* amorphous form of InGaZnO<sub>4</sub>, O atom (bonded to 2 Ga and 1 Zn; 3.53 Å from the defect) at an O vacancy (charge 0; the missing O was bonded to 1 In and 3 Ga; nearest metals Ga at 1.8 Å, Ga at 2.3 Å, Ga at 2.3 Å, In at 2.4 Å and Ga at 3.6 Å): HSE06 on r2SCAN geometries (remark: such values missed their lab check; a learned potential made the glass; it may ionize in a larger cell) quadrupole coupling C_Q of ¹⁷O 5.58 MHz